- gold (100) surface, bare before adsorption, with 0.7 × 10¹⁴ H atoms/cm² adsorbed, 1.34 nm^2 surface supercell: r²SCAN+rVV10 number of broken back bonds in the cell 0